Simulation summary

a-InGaZnO₄ at a low density of 4.75 g/cm³, Zn atom (bonded to 4 O at 1.93 to 2.01 Å), sample 4, generated by quenching, no defect introduced / HSE06 on r2SCAN geometries (remark: such values missed their lab check; a learned potential made the glass) / quadrupole coupling C_Q of ⁶⁷Zn: 12.2 MHz